Computed values

## interstitial H atom close to the interface between SiO2 and 4H-SiC(1-100), 5.6 Å into the amorphous SiO2 from interface 2, bonded to 1 O at charge +1, bonded to 1 Si at charge -1
TASK results
remark: one site in one model; shallow levels aren't counted
lowest-formation-energy charge state with the Fermi level at the valence band edge of 4H-SiC: 1 e
thermodynamically stable charge state with the Fermi level at the 4H-SiC CBM: -1 e